r2SCAN+U gives the (001) surface of NaFe₄In₂SbO₁₂ in P2₁/c (remark: may be polar) a surface energy of 1.4 J m⁻².
r²SCAN predicts that Ti3Nb2Mn5 in P4/mmm has an atomic volume of 14 Å^3/atom.
r²SCAN predicts that FeSiAsTe in P1 has a maximum local magnetic moment of 2.86 μ_B, a magnetization of 0.00 T, a Fermi-level spin polarization magnitude of 0.00 % and an energy of the lowest non-ferromagnetic order relative to the ferromagnetic state of -37 meV per magnetic atom.
r2SCAN+rVV10 predicts that PbF₃ in Fm-3m has a net magnetic moment μ of 0.2 Bohr magnetons per atom.
PBEsol gives ZrReN₂ in Pnma an atomic volume of 11 Å^3/atom.
r²SCAN predicts that Nb2V5O10 in P-1 has a bulk elastic modulus of 92 GPa.
r²SCAN predicts that GeIrO₃ in Pmma (remark: the magnetic order is undecided) has a maximum local magnetic moment of 0.14 μ_B, a magnetization of 0.00 T, a Fermi-level spin polarization magnitude of 0.00 % and an energy of the lowest non-ferromagnetic order relative to the ferromagnetic state of -2 meV per magnetic atom.
r²SCAN predicts that SrNb₂O₅ in I-4m2 has a net magnetic moment μ of 0.0 Bohr magnetons per atom.
r²SCAN gives GaSi₅ in Cmce a formation energy of 0.0 eV/atom.
r²SCAN gives V₈Mn₁₂C₅ in Pmmm (remark: the magnetic order is undecided) a net magnetic moment μ of 0.3 Bohr magnetons per atom.
r²SCAN gives Sr₂ZnO₂(SO₄) in Pca2₁ an atomic volume of 15 Å^3/atom.
PBEsol predicts that the (211) surface of Ni₃Pd₄Ga in Im-3m (without spin polarization) has a surface energy of 2.0 J m⁻².